Sr4TiN4 [P-43m] by HSEsol → formation energy -0.73 eV per atom
LiNiSn [F-43m] by r2SCAN+rVV10 → magnetic moment 0.00 μB per atom
half-Heusler BiIrHf [F-43m] by DFT-r2SCAN → formation energy -0.71 eV per atom
monoclinic GaHgCa2 [P21/m], (1 0 -1) slab by DFT-r2SCAN (remark: on (10−1), next to Ca) → energy of NH3's fragments side by side in r2SCAN -1.34 eV
orthorhombic Nb12Ba4O19 [Pmmm] by DFT-r2SCAN → surface energy of the lowest termination of the easiest face 0.53 J/m²
orthorhombic CaRaSiO4 [Pnma] by DFT-r2SCAN → volume 15.3 Å³ per atom
trigonal Sn2Hf5B8 [P-3m1] by DFT-r2SCAN (remark: with spin-orbit coupling) → energy above competing phases 51 meV/atom
tetragonal TaZnMgLaO6 [P42/n] by r2SCAN+U, scaled to measurement → energy of Mn²⁺'s emission from r2SCAN+U 2.46 eV
monoclinic Ga2In8GdRbTe12 [C2] by DFT-HSE06 → calculated band gap 0.59 eV
trigonal Ba3Ge5Si [P31m] by r2SCAN+rVV10 → bulk modulus 51 GPa
NaV6O15 [P-1] by DFT-r2SCAN (remark: the magnetic order is undecided) → largest atomic moment 0.19 μB, magnetisation 0.04 T, size of the spin polarisation at Fermi level 100 %, lead of parallel spins over the best other order 0.0 meV per magnetic atom
scheelite-type LuVO4 [I41/a], ion: Lu, by: vacancy, directions: 3 by a search for hops corrected in HSE06 (with a learned potential, which alone relaxed some or all structures) → migration barrier for Lu by vacancies in all three directions, by HSE06 2.91 eV